DFT results

r2SCAN+rVV10 gives orthorhombic BaSiN2 (010) on top of cubic SrTiO3 (110) an interface separation energy of 0.580 J m⁻², a smallest cross-interface atomic separation of 2.76 Å and a dipole potential step across the interface of -2.15 eV.

r2SCAN+rVV10 gives Fm-3m TiC(100) on P-4m2 InGaAs2(100) [zincblende (110)] (remark: this method failed a lab check: work of separation) an interface separation energy of 0.817 J m⁻².

r2SCAN+rVV10 predicts that L12 NbRh3 (100) on top of cubic CaF2 (111), coincidence cell 3 (remark: this method failed a lab check: work of separation) has an interface separation energy of 0.685 J m⁻².

r2SCAN+rVV10 gives Ni(001) on LaAlO3(11−20) (rhombohedral perovskite structure) (remark: this method failed a lab check: a work of adhesion's change between two substrates) a work of interfacial separation per unit area of 1.61 J m⁻², a work of adhesion W_ad (at most 2γ_metal) of 1.61 J m⁻² and a contact angle (CA) of 117 deg.

r2SCAN+rVV10 gives orthorhombic Sr2Ta2O7 (010) on top of tetragonal SnO2 (100) an interface separation energy of 0.520 J m⁻², a smallest cross-interface atomic separation of 2.53 Å and a dipole potential step across the interface of -0.517 eV.

r2SCAN+rVV10 gives orthorhombic KAuO2 (010) on top of tetragonal CuGaSe2 (101) an interface separation energy of 0.355 J m⁻², a smallest cross-interface atomic separation of 2.02 Å and a dipole potential step across the interface of -1.95 eV.

r2SCAN+rVV10 gives λ-LaBO3 (101) on top of orthorhombic MgTi2O5 (110) an interface separation energy of 1.02 J m⁻², a smallest cross-interface atomic separation of 1.90 Å and a dipole potential step across the interface of -0.246 eV.

r2SCAN+rVV10 predicts that cubic NiAl (110) on top of tetragonal FePt (001) has an interface separation energy of 3.89 J m⁻², a smallest cross-interface atomic separation of 2.50 Å and a ΔΦ (NiAl relative to FePt) of -0.340 eV.